First-principles data

At the SevenNet-0 (machine-learned potential) level, lutetium yttrium oxide (LuYO<sub>3</sub>) (P3m1) shows a VRH shear modulus G of 35.57 GPa, a Young's modulus E in the Hill approximation of 99.00 GPa, an elastic modulus C<sub>11</sub> of 249.1 GPa, an elastic modulus C<sub>12</sub> of 152.4 GPa, an elastic modulus C<sub>13</sub> of 105.7 GPa and an elastic modulus C<sub>33</sub> of 182.1 GPa.